First-principles data

Crystal & Case & Theory & Remark & Result \\
\hline
V_O defect in amorphous InGaZnO$_{4}$ generated with a cooling rate of 3 K/ps & N = 168 atoms, sample 8 & HSE06 (relaxed in HSE06) + transition-state theory with r2SCAN prefactors & a learned potential made the glass; not checked against measurements; corrected for the glass's own relaxation & activation energy of the defect's diffusivity (charge +2, 100 to 400 °C) 1.64 eV; log10 of the diffusivity's Arrhenius prefactor in cm²/s (charge +2, 100 to 400 °C) -1.4 \\
gaseous CoFCl & name: chlorofluorocobalt & ωB97X-D3(BJ) & - & harmonic wavenumber (mode 1 of 4 in ascending order) 118 cm-1; harmonic wavenumber (mode 2 of 4 in ascending order) 122 cm-1; harmonic wavenumber (mode 3 of 4 in ascending order) 411 cm-1; harmonic wavenumber (mode 4 of 4 in ascending order) 691 cm-1 \\
adsorbate-free Mo (110) facet & N atom (bonded to 2 C and Sn; one of 2 alike) of intact adsorbed Sn(NMe2)4, surface concentration Γ = 0.89 nm⁻² & r2SCAN+rVV10 & at best metastable, as a reacted form is lower & shortest bond length N-C 1.44 Å; longest bond length N-C 1.45 Å; bond length N-Sn 2.07 Å; height above the adsorbate-free surface's top heavy atom 3.9 Å \\
gas-phase reaction ZnMe(NHtBu) → ZnMe + NHtBu & - & a collision-limit estimate on ωB97M(2)//PBE0-D3(BJ) & not checked against measurements & log10 of an upper bound on the high-pressure rate constant in s⁻¹ (200 °C) -19.1; log10 of an upper bound on the high-pressure rate constant in s⁻¹ (300 °C) -12.5; log10 of an upper bound on the high-pressure rate constant in s⁻¹ (400 °C) -7.9 \\
m-HfO$_{2}$ & Mo$_{i}$ center, ground-state structure at each charge state q & DD-r2SCAN & not checked against measurements & relaxation volume (charge +2, Fermi level at the valence band top) 7.7 Å³; relaxation volume (charge +2, Fermi level at the conduction band bottom) 10.2 Å³ \\
amorphous In-Ga-Zn-O (In:Ga:Zn = 2:1:1) & Zn atom (neighbours O at 1.95, 1.99 and 2.07 Å; H at 1.61 Å; nearest metal Zn at 2.79 Å; 1.61 Å from the defect) at interstitial H (charge -1; as H on metal; nearest metals Zn at 1.6 Å, In at 2.1 Å, Ga at 2.7 Å, Zn at 2.8 Å and In at 3.2 Å) & LAK ΔSCF on r2SCAN geometries & not checked against measurements; a learned potential made the glass; usually not the lowest form at this charge; without the cell's charged background, about 0.2 eV higher per unit of positive charge & core-level Zn 2p binding-energy shift (relative to its element's mean in the defect-free film) -0.03 eV \\
the reaction Mo(NH2)Br2* → MoBr2* + NH2* on Mo/N-terminated β-Mo2N(001) & - & r2SCAN+rVV10//rev-vdW-DF2 & this method puts whole depositions too far uphill & reaction energy (each species adsorbed separately) 0.11 eV \\
amorphous In-Ga-Zn-O (In:Ga:Zn = 2:1:2) & 10 O atoms (those within 4 Å of the defect) at an O vacancy (charge +2; the missing O was bonded to 3 In; nearest metals In at 2.5 Å, In at 2.5 Å, In at 2.5 Å, In at 3.3 Å and Zn at 3.4 Å) & r2SCAN & not checked against measurements; a learned potential made the glass; includes a lasting rearrangement of the glass; without the cell's charged background, about 0.2 eV higher per unit of positive charge & mean initial-state O 1s binding-energy shift (relative to the same atoms without the defect) 0.10 eV \\
single iridium atom on the ruthenium (0001) surface covered by a full monolayer of hydrogen at fcc hollow sites & - & r2SCAN+rVV10 & this method missed its lab check on metal adatoms; one such structure, met by chance & adsorption energy from the free atom, once it has entered or rearranged the surface -5.418 eV \\
the reaction AlHCl* → AlH* + Cl* on Ir(111) & - & r2SCAN+rVV10//rev-vdW-DF2 & the same calculation in rev-vdW-DF2 missed its lab check; a bond is so stretched that an adsorbate may be little more than its pieces; the barrier may be far too high, as the path may not begin at the reactant's lowest pose & activation barrier from the adsorbed reactant 1.54 eV \\
OH-terminated amorphous SiO$_{2}$ (4.1 OH nm⁻²) & reaction [C6H4N3]* + Ru(tmm)(CO)3 → [C6H4N3]Ru(tmm)(CO)2* + CO (Ru(tmm)(CO)3 = tricarbonyl(trimethylenemethane)ruthenium) at a full inhibitor layer of benzotriazole (bound by benzotriazole + OH* → C6H4N3* + H2O; 2.1 per nm²), 1.45 nm² supercell & HSE06-D3(BJ)//r2SCAN+rVV10 & not checked against measurements; one patch of a glass that a learned potential made; the separated products may be too high; the slab has a lower form & reaction energy (from the separated reactants to the separated products) 0.38 eV \\
C dangling bond (backed by three C, a C on a Si site of the top layer) with added H near the interface of SiO2 on the polar faces of 4H-SiC (model 4) & 1.1 Å from the SiO$_{2}$/4H-SiC(0001) Si-face interface (interface 1), on the 4H-SiC side & HISS & one site in one model; a lower structure may be missing; the same calculation in HSE06 missed its lab check & passivation reaction energy (negative if exothermic) exchanging atoms with H2 molecules (Fermi level at mid-gap of 4H-SiC) -1.87 eV \\